Crystal; Space group; Case; Method; Average outward breathing displacement of the defect's nearest neighbours [Å]; Maximum atomic displacement in the host lattice [Å]
CdO2Sn; Pmm2, no. 25; neutral antisite cadmium on the tin sublattice (CdSn) (site 1 of 2), supercell of 24 atoms; r²SCAN+D3(BJ); 0.062; 0.130